| formula | system | theory | remark | molecular adsorption energy (negative if bound) [eV] |
|---|---|---|---|---|
| a-SiO2 slab with 4.1 surface OH per nm² | (1-ethyl-1,4-cyclohexadiene)(ethylbenzene)ruthenium adsorbed on a full inhibitor layer of acetic acid (bound by AcOH + OH* → C2H3O2* + H2O; 3.4 per nm²), less one molecule per cell,, 1.45 nm² supercell | optB88-vdW//r2SCAN+rVV10 | not checked against measurements; crowded by its periodic images; one patch of a glass that a learned potential made; the slab has a lower form | -1.16 |